Calculations on an Ag antisite on the K site in K3Ag3As2 (potassium silver arsenide) (space group R-3m) (6c site (0, 0, 0.41)) with r2SCAN+rVV10 with HSE06 band edges yield a trap level Et − Ev (-/0) of 1.61 eV and a trap depth Ec − Et (-/0) of 0.02 eV.